Calculated properties

crystal  space group  theory  result
CsBe4P3  P4/mmm  PET-OMat-S (machine-learned potential)  shear modulus (Hill average) 38.18 GPa; Young's modulus (Hill average) 91.83 GPa; elastic constant C11 141.7 GPa; elastic constant C12 9.43 GPa; elastic constant C13 23.27 GPa; elastic constant C33 78.99 GPa
K2Na2ThS4  C2/m  PBEsol  shear modulus (Hill average) 13.45 GPa; Young's modulus (Hill average) 34.45 GPa; Poisson's ratio (Hill average) 0.281; longitudinal speed of sound in a polycrystal 3.806 km/s; transverse speed of sound in a polycrystal 2.102 km/s
MgRuPtAl  F-43m  PET-OMat-S (machine-learned potential)  shear modulus (Hill average) 91.30 GPa; Young's modulus (Hill average) 230.4 GPa; elastic constant C11 274.8 GPa; elastic constant C12 104.3 GPa; elastic constant C44 95.57 GPa; Poisson's ratio (Hill average) 0.262
PtTiCu2  Cmmm  PET-OMat-S (machine-learned potential)  shear modulus (Hill average) 49.64 GPa; Young's modulus (Hill average) 134.8 GPa; Poisson's ratio (Hill average) 0.358; longitudinal speed of sound in a polycrystal 4.520 km/s; transverse speed of sound in a polycrystal 2.125 km/s; elastic Debye temperature 295.6 K
AuPt2Sn  P4/mmm  PET-OMat-S (machine-learned potential)  shear modulus (Hill average) 21.09 GPa; Young's modulus (Hill average) 60.54 GPa; elastic constant C11 189.8 GPa; elastic constant C12 128.0 GPa; elastic constant C13 142.7 GPa; elastic constant C33 193.9 GPa
ZnIn3AsTe4  P1  PET-OMat-S+D3(BJ) (machine-learned potential)  shear modulus (Hill average) 17.82 GPa; Young's modulus (Hill average) 45.12 GPa; Poisson's ratio (Hill average) 0.266; longitudinal speed of sound in a polycrystal 3.119 km/s; transverse speed of sound in a polycrystal 1.760 km/s; elastic Debye temperature 183.7 K
ScAgTe2  P-42_1m  PET-OMAD-S (machine-learned potential)  shear modulus (Hill average) 26.13 GPa; Young's modulus (Hill average) 66.97 GPa; elastic constant C11 77.42 GPa; elastic constant C12 35.56 GPa; elastic constant C13 42.77 GPa; elastic constant C33 63.66 GPa
CaInO2Br  C2/m  PBEsol  shear modulus (Hill average) 20.52 GPa; Young's modulus (Hill average) 55.26 GPa; Poisson's ratio (Hill average) 0.347; longitudinal speed of sound in a polycrystal 4.296 km/s; transverse speed of sound in a polycrystal 2.080 km/s
AgCd2GaO4  I-42m  MACE-MPA-0 (machine-learned potential)  shear modulus (Hill average) 20.10 GPa; Young's modulus (Hill average) 55.98 GPa; elastic constant C11 117.5 GPa; elastic constant C12 88.40 GPa; elastic constant C13 79.00 GPa; elastic constant C33 83.90 GPa
BaAu2Sn2  P2_1/m  PBEsol  shear modulus (Hill average) 22.25 GPa; Young's modulus (Hill average) 60.35 GPa; Poisson's ratio (Hill average) 0.356; longitudinal speed of sound in a polycrystal 3.156 km/s; transverse speed of sound in a polycrystal 1.492 km/s; elastic Debye temperature 169.7 K
Mg3Al2O6  R3m  MACE-MPA-0+D3(BJ) (machine-learned potential)  shear modulus (Hill average) 44.50 GPa; Young's modulus (Hill average) 122.1 GPa; elastic constant C11 229.4 GPa; elastic constant C12 161.8 GPa; elastic constant C13 98.99 GPa; elastic constant C33 255.5 GPa
NaAlSnPbO6  R3  MACE-MPA-0 (machine-learned potential)  shear modulus (Hill average) 67.00 GPa; Young's modulus (Hill average) 169.6 GPa; elastic constant C11 224.6 GPa; elastic constant C12 91.83 GPa; elastic constant C13 62.89 GPa; elastic constant C33 206.7 GPa
BaGa6  P4/mmm  PET-MAD-S 1.6 (machine-learned potential)  shear modulus (Hill average) 27.11 GPa; Young's modulus (Hill average) 68.77 GPa; elastic constant C11 85.18 GPa; elastic constant C12 22.47 GPa; elastic constant C13 29.17 GPa; elastic constant C33 120.8 GPa
Cd2Hg2S3Te  Pc  Stillinger-Weber (force field)  shear modulus (Hill average) 27.12 GPa; Young's modulus (Hill average) 70.42 GPa; highest zone-centre vibration of the computed cell 360.2 cm⁻¹; energy of mixing from Hg4S3Te and Cd4S3Te in the Pmn21 structure -0.008 meV/atom; Poisson's ratio (Hill average) 0.298; longitudinal speed of sound in a polycrystal 3.798 km/s
Sn4ZnPbS2Te4  Cm  PET-OMat-S (machine-learned potential)  shear modulus (Hill average) 9.60 GPa; Young's modulus (Hill average) 24.51 GPa; Poisson's ratio (Hill average) 0.277; longitudinal speed of sound in a polycrystal 2.338 km/s; transverse speed of sound in a polycrystal 1.299 km/s; elastic Debye temperature 135.4 K
MgCdZn2O4  Pmm2  r2SCAN+rVV10  shear modulus (Hill average) 33.36 GPa; Young's modulus (Hill average) 92.39 GPa; Poisson's ratio (Hill average) 0.385; longitudinal speed of sound in a polycrystal 5.721 km/s; transverse speed of sound in a polycrystal 2.476 km/s